DFT results

compound, symmetry, case, functional, result
SnSe2, -, "sheet, -1.2% biaxial strain in its plane", PBE, mean distance to the nearest neighbour 2.732 Å; height between the outermost atoms 3.222 Å; shortest distance from Sn to its first shell of neighbours 2.732 Å; longest distance from Sn to its first shell of neighbours 2.732 Å
ReSb4, P-1, "(100) biaxial strain, ε∥ = +1%, ε⊥ = 0", PBEsol, mean distance to the nearest neighbour 2.659 Å; shortest distance from Re to its first shell of neighbours 2.638 Å; longest distance from Re to its first shell of neighbours 2.741 Å
ReSeTe, -, "2D form, cell parameters taken from WSeTe", PBEsol, mean distance to the nearest neighbour 2.569 Å; height between the outermost atoms 3.461 Å; mean distance from the Re site to its 6 nearest neighbours 2.611 Å
ordered W0.5Mo0.5O3, -, "2D form, biaxial strain ε∥ = +1.5%", PBE, mean distance to the nearest neighbour 1.777 Å; height between the outermost atoms 6.289 Å; shortest distance from O to its first shell of neighbours 1.671 Å